DFT results

With RPBE, we obtain for a single Al self-diffusion hop by the vacancy mechanism in Zr-Al compound ZrAl (Cmcm) (jump distance 2.64 Å, fractional displacement (0, -0.14, 0.5)) (remark: not checked against measurements; not relaxed in its magnetic state) a migration barrier of 0.95 eV.
Calculations on phosphorus at the silicon position complexed with sulfur at the oxygen position in α-quartz SiO2 (charge -1, C1 symmetry, atom: the defect's P, with 3 O as neighbours) with DFT (r2SCAN) (remark: further local modes may be missing) yield a largest eigenvalue of the on-site force-constant matrix (all other atoms held fixed) of 32.4 eV/Å², a middle eigenvalue of the on-site force-constant matrix with all other atoms held fixed of 25.9 eV/Å² and a minimum principal value of the onsite force-constant tensor Φii (all other atoms clamped) of 23.4 eV/Å².
With hybrid DFT (HSE06), we obtain for interstitial H near the monoclinic HfO2(001)/amorphous SiO2 interface (at a depth of 2.3 Å from interface 2 in m-HfO2, coordination 1 O at q = +1, 2 Hf at q = -1) (remark: one site in one model; its depth differs with its charge; this method missed its lab check) an effective Hubbard correlation energy U of the defect at charge 0 of -4.19 eV.
Calculations on MoO2Cl2 adsorbed on a full inhibitor layer of aniline (bound by aniline + OH* → C6H6N* + H2O; 2.7 per nm²), less one molecule per cell, on amorphous MoO3 with an OH density of 4.1 nm⁻², as a model of native Mo oxide (simulation cell cross-section 1.46 nm²) with transition-state theory on r2SCAN+rVV10 (remark: not checked against measurements; a structure isn't fully relaxed; one patch of a glass that a learned potential made; with estimated vibrations) yield an Arrhenius activation energy Ea,des for desorption of the intact molecule, T = 400 °C of 1.09 eV, a log10 of the prefactor of molecular desorption in s⁻¹ at 400 °C of 17.3, a lg(k_des/s⁻¹), molecular desorption, T = 250 °C of 6.7, a lg(k_des/s⁻¹), molecular desorption, T = 400 °C of 9.1 and a lg(k_des/s⁻¹), molecular desorption, T = 550 °C of 10.6.